Calculated properties

## PtPdTe2Se2 (P21/c), Cl substituting for Se, 1 in 8
optPBE-vdW results
remark: doubtful: it includes the strain energy of another functional's geometry
ΔE_sub: -0.43 eV